First-principles data

Q: What does PBE+D3(BJ) give for a two-dimensional (2D) nanosheet of InBi2SbTe3Se3 [Cm, #8] (1 ML)?
A: The mean distance to the nearest neighbour is 2.854 Å, the height between the outermost atoms is 7.369 Å, the lattice constant a is 4.174 Å and the lattice constant b is 7.280 Å.

Task: estimate the DFT (PBEsol) result for the (11-20) AlB2-type scandium diboride surface [P6/mmm, #191] (7.8 Å thick).
Answer: surface energy 3.3 J/m2

Q: What does HSE06@PBE give for a two-dimensional (2D) nanosheet of BiSbTe3 [C2/m, #12] (2-layer-thick film)?
A: The electron affinity is 4.2 eV.

Task: estimate the DFT (PBE) result for a (110)-cut slab of CuY (approximately 7 Å thick).
Answer: lattice constant a 3.481 Å, lattice constant b 4.923 Å, mean distance to the nearest neighbour 2.930 Å and height between the outermost atoms 4.915 Å

Q: What does PET-OMAD-S (machine-learned potential) give for the (110) ordered Hf0.5Zr0.5C surface [P4/mmm, #123] (9.4 Å thick)?
A: The surface energy is 1.9 J/m2.

Q: What does DFT (PBE) give for the (010) SnCuAg2 surface [P21/m, #11] (9.1 Å thick) (remark: doubtful: it includes the strain energy of another functional's geometry)?
A: The surface energy is 0.7 J/m2.

Task: estimate the DFT (PBEsol) result for the (100) surface of orthorhombic MgSiN2 [Pna21] (5.3 Å film).
Answer: electron affinity 2.5 eV

Q: What does DFT (PBEsol) give for cubic GaMo4Se8?
A: The largest spin moment on one atom is 0.138 μB.

Task: estimate the DFT (PBEsol) result for a neutral Sc vacancy (site 1 of 3) in YSc3O6 [R3] (40-atom cell).
Answer: net spin moment of the cell 3 μB and largest spin moment on one atom 0.469 μB

Task: estimate the DFT (r2SCAN) result for the (11-20) θ-tantalum(III) nitride surface [P-6m2, #187] (8.8 Å thick).
Answer: density of states within about 0.2 eV of the Fermi level 0.476 states/eV per atom

Task: estimate the PET-OMat-S (machine-learned potential) result for Ta3MnNa2O8 [R3m, #160].
Answer: shear modulus (Hill average) 33.18 GPa, Young's modulus (Hill average) 90.71 GPa, elastic constant C11 174.1 GPa, elastic constant C12 118.2 GPa, elastic constant C13 67.21 GPa and elastic constant C33 176.6 GPa

Task: estimate the Stillinger-Weber (force field) result for Cd4S2TeSe [Pm, #6].
Answer: bulk modulus 54 GPa

Q: What does DFT (PBE) give for F substituting for O (F_O) (4-fold site) in ZnSc2GeO6 [R3, #146] (with 16.7% fluorine) (remark: doubtful)?
A: The net spin moment of the cell is 0.450 μB and the largest spin moment on one atom is 0.067 μB.

Q: What does DFT (PBEsol) give for Ge substituting for Bi (Ge_Bi) in Li6SbBi [R-3m, #166] (in-plane biaxial strain of -0.5%, (0001) orientation (pseudocubic {111}), 1-in-4 substitution) (remark: doubtful)?
A: The net spin moment of the cell is 0.492 μB and the largest spin moment on one atom is 0.035 μB.

Q: What does r²SCAN+SOC give for the (11-20) MoTaCN surface [P3m1, #156] (8.8 Å thick)?
A: The work function is 3.9 eV.

Q: What does DFT (r2SCAN) give for a (11-20) film of LuB2 (about 10 Å thick)?
A: The density of states within about 0.2 eV of the Fermi level is 0.382 states/eV per atom.

Q: What does hybrid DFT (HSE06) give for the (110) half-Heusler PtHfGe surface [F-43m, #216] (10.8 Å thick)?
A: The calculated band gap is 0.3 eV.

Q: What does SCAN give for Cl substituting for B (Cl_B) in YB2C2 [C2/m, #12] (1 out of 12)?
A: The density of states within about 0.4 eV of the Fermi level is 0.119 states/eV per atom.

Task: estimate the PET-OMAD-S+D3(BJ) (machine-learned potential) result for ordered AgBr0.25Cl0.75 [Pm-3m, #221].
Answer: energy of mixing from AgCl and AgBr in the Fm-3m structure 5.130 meV/atom

Q: What does DFT (PBE) give for the (11-20) surface of CuPt-ordered Ga2PAs [R3m] (5.9 Å film) (remark: doubtful: it includes the strain energy of another functional's geometry)?
A: The surface energy is 0.7 J/m2.

Task: estimate the DFT (PBEsol) result for S substituting for Cl (S_Cl) in dipotassium tetrachloroplatinate (K2PtCl4) [P4/mmm, #123] (1 out of 16).
Answer: calculated widest gap near the Fermi level 1.118 eV and calculated gap between filled and empty levels 0.230 eV

Task: estimate the PBE+D3 result for the (111) surface of Cs2SnI6 [Fm-3m] (7.0 Å film).
Answer: electron affinity 5.2 eV

Q: What does DFT (r2SCAN) give for the (10-10) Ti2ZrN3 surface [P-3m1, #164] (8.0 Å thick)?
A: The density of states within about 0.2 eV of the Fermi level is 0.452 states/eV per atom.

Task: estimate the PW91 result for SnCs4GeCl12 [R-3m, #166] (remark: doubtful: it includes the strain energy of another functional's geometry).
Answer: formation energy -1.5 eV/atom

Task: estimate the DFT (PBE) result for Al2GaIn2PAs4 [Cm, #8].
Answer: electron effective mass 0.05 m_e

Q: What does DFT (PBEsol) give for a two-dimensional (2D) nanosheet of Bi6Te6Se2S (remark: doubtful: it includes the strain energy of another functional's geometry)?
A: The energy of mixing from Bi2Te2Se and Bi2Te2S as such sheets is 2.346 meV/atom.

Q: What does DFT (PBEsol) give for Bi3ScO4Se2 [Amm2, #38]?
A: The mean distance from Sc to its 4 nearest neighbours is 2.079 Å.

Q: What does DFT (PBEsol) give for Na4SeSO8 [F222, #22]?
A: The volume is 13 Å³/atom.

Task: estimate the DFT (PBEsol) result for ordered Ta0.5Nb0.5N [P-3m1, #164].
Answer: density of states within about 0.2 eV of the Fermi level 0.274 states/eV per atom

Task: estimate the DFT (PBEsol) result for a neutral Mg vacancy defect (v_Mg) in ordered Mg0.75Zn0.25O [Pm-3m, #221] (cell size N_atoms = 32).
Answer: mean outward shift of the defect site's first shell of neighbours 0.112 Å and largest shift of a host atom 0.126 Å

Task: estimate the MACE-MPA-0 (machine-learned potential) result for a neutral Al-on-Si antisite (site 2 of 2) in AlSi2TaO8 [I-4m2] (24-atom cell, from the pure elements).
Answer: formation energy 1.9 eV

Task: estimate the HSE06@PBE result for MgCdSe2 [Cm].
Answer: calculated band gap 2.2 eV